With r2SCAN+rVV10, we obtain for tetragonal (P42/nmc) HfO2 with Lu on 6.25% of the cation sites and compensating vacancies on 1.56% of the O sites (clamped to the polar phase's (111) plane at -2% biaxial strain, in its own lowest orientation, one quasi-random Hf30Lu2O63 cell) (remark: the tetragonal cell is distorted, and is tetragonal only on average) an effective coordination number of Lu of 7.4, an average length of bonds to Lu of 2.276 Å, an effective coordination number of Hf of 6.5, an average length of bonds to Hf of 2.125 Å, an effective coordination number of O of 3.3 and an average length of bonds to O of 2.135 Å.